First-principles data

Compound, Symmetry, Functional, Mean free path of electrons at 300 K in r2SCAN [nm]
orthorhombic Li3Pd4Sn11, Amm2, "phonons alone in r2SCAN, at 300 K", 6.5
cubic SrCd, Pm-3m, "phonons alone in r2SCAN, at 300 K", 7.5
Sm2Dy3Ge4, P21/c, "phonons alone in r2SCAN, at 300 K", 2.7
monoclinic RhPt3Bi8, P2/m, "phonons alone in r2SCAN, at 300 K", 13.4